Computed values

Task: estimate the ωB97M-V//ωB97X-D3(BJ) result for dissociative electron capture by HfF₂(OH)₂ in the gas phase giving HfF₂(OH) + OH⁻ (remark: not checked against measurements).
Answer: thermochemical threshold energy at 0 K 4.06 eV

Task: estimate the ωB97M-V//ωB97X-D3(BJ) result for dissociative attachment of a free electron to an isolated IBr molecule to form I⁻ and Br (remark: not checked against measurements).
Answer: thermochemical threshold energy at 0 K -1.32 eV